A surface Ti atom (bonded to 5 O, and to Cl of the adsorbate; 0.8 Å below the adsorbate-free surface's top heavy atom; one of 2 alike) beside reacted SiHCl3 (split into Cl2HSi (on O and Ti) and Cl (on Ti)) on bare anatase TiO2(101) (coverage 0.86 per nm²) was studied in PBEsol ΔSCF on r2SCAN+rVV10 geometries (remark: its lab check passed, but had no case like this; other products may be lower; less sure for a transition metal in a compound), where its Ti 2p3/2 core-level shift with respect to the substrate line equals -0.15 eV.